Computed values

Ga$_{2}$InNAs$_{2}$ (No. 44) | DFT (LDA) (remark: doubtful: it includes the strain energy of another functional's geometry) | heat of formation: -0.1 eV per atom
PtSnS$_{2}$Se$_{2}$ (No. 12), uniaxial [001] strain of +1.6% | PBE0 | computed electronic band gap: 1.6 eV
MoZrHfN$_{3}$ (No. 186) | DFT (r2SCAN) | density of electronic states g(E) within roughly 0.4 eV on either side of the Fermi level: 0.463 states/eV per atom
BaNa$_{2}$O$_{2}$ (No. 164) | DFT-PBEsol | volume: 17 Å³/atom
IrHf$_{3}$Zr$_{2}$ (No. 166) | MACE-MPA-0 (machine-learned potential) | elastic constant C$_{44}$: 52.56 GPa | ν$_{VRH}$: 0.305 | speed of sound (longitudinal, polycrystalline): 4.124 km s⁻¹ | speed of sound (shear waves, polycrystal): 2.183 km s⁻¹ | Debye characteristic temperature from elastic data: 262.7 K
C49 HfSi$_{2}$, biaxially strained by +1.5% in the (010) plane | SOGGA (remark: without LO-TO splitting) | ω$_{max}$(Γ): 428 cm-1
NiAs-type IrSb, uniaxial [1$\bar{1}$00] strain of +1.2% | hybrid DFT (HSE06) | lowest q = 0 optical phonon frequency ν$_{opt}$ (minus sign if imaginary): 44.69 cm-1
Al$_{4}$NbTi (No. 216), cell parameters taken from LuNbAl$_{4}$ | DFT (r2SCAN) | density of electronic states g(E) within roughly 0.2 eV on either side of the Fermi level: 0.493 states/eV per atom
Fe6InPb5 (Imm2) | PET-OMat-S (machine-learned potential) | bulk modulus: 64 GPa
InHg$_{2}$AgSe$_{4}$ (No. 121) | PET-MAD-S 1.6 (machine-learned potential) | elastic constant C$_{44}$: 15.44 GPa | ν$_{VRH}$: 0.396 | speed of sound (longitudinal, polycrystalline): 3.011 km s⁻¹ | speed of sound (shear waves, polycrystal): 1.251 km s⁻¹ | Debye characteristic temperature from elastic data: 137.4 K
Zn$_{2}$La$_{3}$Si (No. 65) | DFT (r2SCAN) | density of electronic states g(E) within roughly 0.2 eV on either side of the Fermi level: 0.778 states/eV per atom | intraband plasma frequency ω$_{p}$ (isotropic average): 2.766 eV | (ρλ)_avg over directions: 21.48 10⁻¹⁶ Ω m²
Nb$_{3}$Ta$_{2}$Zr (No. 123) | DFT-PBEsol | computed electronic band gap: 0.0 eV
MoRh2Zn (P4/mmm) | DFT (r2SCAN) | lattice constant a: 2.810 Å | unit cell dimension c: 7.056 Å | mass per unit volume: 10.94 g/cm³ | mean nearest-neighbour distance: 2.641 Å
Al$_{2}$LaGe$_{2}$ (No. 164) | rev-vdW-DF2 | lowest q = 0 optical phonon frequency ν$_{opt}$ (minus sign if imaginary): 93.39 cm-1
CaF2-type NiSi$_{2}$, biaxially strained by +2.4% in the (111) plane | PBEsol+DMFT | highest long-lived on-site d-electron moment in the paramagnetic (PM) phase: 0.034 Bohr magnetons | largest unscreened (instantaneous) d-shell local moment: 0.980 Bohr magnetons | quasiparticle mass enhancement factor m*/m$_{b}$: 1.069
Ca$_{4}$SSe$_{3}$ (No. 123) | DFT (r2SCAN) | heat of formation: -2.4 eV per atom
La2AsTe (R3m) | r2SCAN+SOC | heat of formation: -1.8 eV per atom
Pd$_{2}$Ba$_{2}$SiGe$_{5}$ (No. 38), +3.6% shear, axes [010] and [100] | DFT (LDA) (remark: doubtful) | strain-induced change in total energy: 2.753 meV atom⁻¹
Co$_{3}$MnB$_{2}$ (No. 42) | DFT (r2SCAN) | heat of formation: -0.3 eV per atom
TaNbPd (P4/nmm) | DFT-PBEsol | density of electronic states g(E) within roughly 0.4 eV on either side of the Fermi level: 0.757 states/eV per atom
spinel Ga$_{2}$CdO$_{4}$ | PET-OMAD-S (machine-learned potential) | volume: 11 Å³/atom
CdCaSrAsP (No. 36) | WC (remark: doubtful: it includes the strain energy of another functional's geometry) | heat of formation: -1.0 eV per atom
L12 Pd$_{3}$Ti | PBEsol+SOC | density of electronic states g(E) within roughly 0.2 eV on either side of the Fermi level: 0.612 states/eV per atom
AlGaTa$_{4}$C$_{2}$ (No. 187) | PET-OMat-S (machine-learned potential) | lowest q = 0 optical phonon frequency ν$_{opt}$ (minus sign if imaginary): 58.39 cm-1
PtSnS$_{2}$TeSe (No. 12), uniaxial [010] strain of -2.4% | r2SCAN+D3(BJ) | computed electronic band gap: 0.7 eV
Al$_{4}$CuIr$_{2}$Ag (No. 99) | DFT (r2SCAN) | density of electronic states g(E) within roughly 0.2 eV on either side of the Fermi level: 0.245 states/eV per atom
MoP$_{2}$ (No. 227) | BLYP | heat of formation: 0.2 eV per atom
RhBa$_{2}$ (No. 186) | HSE12 (remark: without LO-TO splitting) | ω$_{max}$(Γ): 105 cm-1
Pt$_{2}$HfSe$_{6}$ (No. 148) | r2SCAN+D3(BJ) | heat of formation: -0.7 eV per atom
Cd6SeSTe4 (C2) | hybrid DFT (HSE06) | first-shell ⟨d⟩ at the Cd site: 2.759 Å
GePb3 (I-42d) | DFT (r2SCAN) | mass per unit volume: 7.858 g/cm³ | mean nearest-neighbour distance: 2.823 Å | lattice constant a: 6.670 Å | unit cell dimension c: 13.19 Å | average nearest-neighbor distance at the 4-coordinate Pb site: 2.922 Å
Cs$_{2}$TeCl$_{4}$I$_{2}$ (No. 139), pressure: 3 GPa | DFT (LDA) | volume: 30 Å³/atom